Calculations on SiZrO4 (P21/c) (at 3 GPa) with PET-OMat-S (machine-learned potential) yield an enthalpy with the P-4m2 phase taken as zero of -325.9 meV/atom.
Calculations on BiSbO4 (Pnna) (at 5 GPa) with PET-MAD-S 1.6 (machine-learned potential) yield an enthalpy with the P-4m2 phase taken as zero of -346.0 meV/atom.